Q: What does r2SCAN give for the (010) surface of BaPtBi3 (Pmn21) (6.5 Å film)?
A: The γ_surf is 0.29 J m⁻².

Q: What does HSE06+D3 give for GaPSe4 (P-42c)?
A: The computed width of the largest electronic gap close to E_F is 2.522 eV and the computed energy gap between occupied and unoccupied states is 2.522 eV.

Task: estimate the PET-OMat-S (machine-learned potential) result for ordered InAl0.5Ga0.5Se3 (P1).
Answer: speed of sound (shear waves, polycrystal) 1.744 km/s and θ_D from the mean sound velocity 188.3 K

Q: What does optB86b-vdW give for a (0001)-oriented film of Co9Nb2Ta (approximately 12 Å thick, indexed in the ordered unit cell, with Pt on the outermost Co sites)?
A: The work function is 5.55 eV.

Q: What does PBEsol give for a neutral vacant sulfur site (site 1 of 2) in a sheet of SSb2SeTe (20-atom host supercell, chemical potentials taken from the elemental phases)?
A: The formation enthalpy is 1.68 eV.

Task: estimate the PBEsol result for the (100) surface of Tl2HSBr (P21/m) (18.0 Å film).
Answer: ionization potential (IP) 4.83 eV

Task: estimate the r²SCAN+rVV10 result for a neutral vacant sulfur site (site 2 of 3) in FeS6Ta2 (C2/m) (simulation box of 27 atoms).
Answer: N(E) within ~0.4 eV of E_F 0.255 states/eV per atom, spin polarization near the Fermi level -9.54 %, total magnetization of the cell 7.937 μB and maximum site-projected spin moment 3.045 μB

Q: What does r²SCAN+rVV10 give for the (110) surface of CaNiIn4 (Cmcm) (12.7 Å film)?
A: The work function is 3.82 eV.

Task: estimate the MACE-MPA-0 (machine-learned potential) result for BCo6Pb2 (Fm-3m).
Answer: formation energy from the elements 0.25 eV atom⁻¹

Q: What does MACE-MPA-0 (machine-learned potential) give for a neutral vacant sulfur site (next to 3 Mo) in ordered W0.25Mo0.75STe (Pmm2) (24-atom host supercell, chemical potentials taken from the elemental phases) (remark: doubtful: it includes the strain energy of another functional's geometry)?
A: The formation enthalpy is 2.51 eV.

Task: estimate the MACE-MPA-0 (machine-learned potential) result for a neutral vacant lanthanum site in Ge5La (Immm) (Ge-rich environment, 24 atoms per supercell).
Answer: formation enthalpy 2.03 eV

Q: What does HSE06+D3 give for neutral antisite sulfur on the selenium sublattice (site 3 of 3) in ordered GaSe0.375S0.625 (P3m1) (simulation box of 48 atoms)?
A: The computed width of the largest electronic gap close to E_F is 2.256 eV and the computed energy gap between occupied and unoccupied states is 2.256 eV.

Task: estimate the PBEsol result for a (100)-oriented surface of KMnSb (P4/nmm) (9.1 Å thin film) (remark: not the ground state).
Answer: average nearest-neighbor distance 2.857 Å, film thickness t from the outermost nuclear positions 7.448 Å and shortest nearest-neighbor distance 2.560 Å

Task: estimate the r2SCAN result for a (11-20)-oriented surface of AgAl3NiPt (P3m1) (8.6 Å thin film).
Answer: γ_surf 1.34 J m⁻²

Task: estimate the N12 result for IrP2 (P21/c).
Answer: computed band gap 0.65 eV
In experiments on IrP2 (P21/c), the optical gap is 1.1 eV (298 K).

Q: What does LDA (VWN) give for HoIn3 (Pm-3m)?
A: The net magnetic moment μ is 0.86 μB/atom.